Q: What does r2SCAN give for a (110) film of VPt8 (about 12 Å thick, with Au for the outermost Pt)?
A: The work function is 5.1 eV.